Computed values

* AgHg2GaSe4 (space group I-42m): r2SCAN+rVV10 E_form -0.4 eV/atom
* Tl2BaO2 (space group R-3m): AFQMC on cohesion (with the RPA's size correction) AFQMC cohesive energy 3.88 eV/atom, proportion of the cohesion energy arising from correlation effects 51.9 %
* ZrSb12O20 (space group I23), (110) surface: DFT (r2SCAN) (remark: perhaps lowered by a distortion) E_surf 0.3 J/m^2
* CoNb2(P2O7)3 (space group P2_1/c): PET-OMat corrected by r2SCAN+U, by classical dynamics average linear CTE (300–1200 K, MD with a DFT-corrected MLIP) 10.9 ppm/°C